{"compound": "c-elemental silicon", "system": "F–Au defect pair (F_i–Au_Si), charge +1, spin 1/2, about Cs symmetry, nucleus: Si with 4 Si at 2.34 to 2.35 Å, 3.72 Å from the atom with the most spin", "method": "HSE", "net spin on the atom (in its Voronoi cell) [electrons]": 0.055, "net s spin on the atom (in its PAW sphere) [electrons]": 0.005, "net p spin on the atom (in its PAW sphere) [electrons]": 0.021, "net d spin on the atom (in its PAW sphere) [electrons]": 0.002}
{"compound": "quartz (silicon dioxide)", "space_group": "P3221, trigonal", "system": "Cu–C defect pair (Cu_i–C_O), charge +1, spin 1, about C1 symmetry, nucleus: Cu with 1 C at 1.90 Å and 3 O at 2.05 to 2.11 Å, part of the defect, 1.9 Å from the atom with the most spin", "method": "HSE", "remark": "the ground state is unsure", "net spin on the atom (in its Voronoi cell) [electrons]": 0.544, "net s spin on the atom (in its PAW sphere) [electrons]": 0.026, "net p spin on the atom (in its PAW sphere) [electrons]": 0.028, "net d spin on the atom (in its PAW sphere) [electrons]": 0.430}
{"compound": "4H-carborundum", "space_group": "P63mc, hexagonal", "system": "O–F defect pair (O_i–F_C), 4H polytype, charge 0, spin 1/2, on the quasi-cubic site of C, about Cs symmetry, nucleus: Si with 1 F at 1.77 Å and 3 C at 1.84 to 1.85 Å, with the most spin, mean of 2 alike", "method": "DD-PBE0 on HSE06 geometries", "remark": "probably depends on the cell's size", "net spin on the atom (in its Voronoi cell) [electrons]": 0.139}
{"compound": "monoclinic hafnium dioxide", "system": "B-on-Hf substitution (B_Hf), charge +1, spin 1, about C1 symmetry, nucleus: Hf with 7 O at 2.03 to 2.25 Å, 6.3 Å from the atom with the most spin", "method": "DD-PBE0 on HSE06 geometries", "remark": "a lower, rearranged state exists", "net spin on the atom (in its Voronoi cell) [electrons]": 0.009}
{"compound": "beta-trisilicon tetranitride", "space_group": "P63/m, hexagonal", "system": "H–H defect pair (H_i–H_i), charge -1, spin 1/2, about Cs symmetry, nucleus: Si with 4 N at 1.71 to 1.74 Å, 5.58 Å from the atom with the most spin", "method": "r2SCAN on HSE06 geometries", "remark": "this charge is never the stable one", "net spin on the atom (in its Voronoi cell) [electrons]": 0.004}
{"compound": "bixbyite indium sesquioxide", "system": "vacancy–F defect pair (V_In–F_O), charge -1, spin 1/2, on the In site with 6 O at a mean 2.19 Å, about C1 symmetry, nucleus: F with 3 In at 2.21 to 2.31 Å, part of the defect, 4.61 Å from the atom with the most spin", "method": "HSE", "remark": "this charge is never the stable one", "net spin on the atom (in its Voronoi cell) [electrons]": 0.000}
{"compound": "hafnon (hafnium orthosilicate)", "system": "Si vacancy (V_Si), charge -2, spin 1, about C2 symmetry, nucleus: Si with 4 O at 1.62 to 1.63 Å, 3.4 Å from the atom with the most spin, mean of 2 alike", "method": "DD-PBE0 on HSE06 geometries", "remark": "this charge is never the stable one", "net spin on the atom (in its Voronoi cell) [electrons]": 0.000}
{"compound": "zinc blende Si0.5Ge0.5", "system": "C in an interstitial position (C_i), an ordered alloy, charge -1, spin 1/2, about Cs symmetry, nucleus: Si with 4 Ge at 2.38 to 2.40 Å, 5.74 Å from the atom with the most spin, mean of 4 alike", "method": "HSE", "net spin on the atom (in its Voronoi cell) [electrons]": 0.015, "net s spin on the atom (in its PAW sphere) [electrons]": 0.002, "net p spin on the atom (in its PAW sphere) [electrons]": 0.004}
{"compound": "diamond-cubic Ge", "space_group": "Fd-3m", "system": "B on Ge's site next to a vacancy of Ge, at the measured lattice, charge 0, spin 1/2, about Cs symmetry, nucleus: Ge with 4 Ge at 2.45 to 2.48 Å, 5.95 Å from the atom with the most spin, mean of 2 alike", "method": "PBEsol on HSE06 geometries", "remark": "sensitive to the k-mesh", "net spin on the atom (in its Voronoi cell) [electrons]": 0.023}
{"compound": "diamond (carbon)", "system": "Cu substitutional (Cu_C), charge +1, spin 1, about C3v symmetry, nucleus: C with 4 C at 1.52 to 1.55 Å and 1 Cu at 2.48 Å, 2.48 Å from the atom with the most spin, mean of 3 alike", "method": "r2SCAN on HSE06 geometries", "net spin on the atom (in its Voronoi cell) [electrons]": -0.001}
{"compound": "wurtzite GaN", "space_group": "P63mc", "system": "Fe on Ga's site next to a vacancy of N, charge +3, spin 5/2, about C3v symmetry, nucleus: Ga with 4 N at 1.93 to 1.97 Å, 3.29 Å from the atom with the most spin, mean of 6 alike", "method": "PBEsol on HSE06 geometries", "net spin on the atom (in its Voronoi cell) [electrons]": 0.016}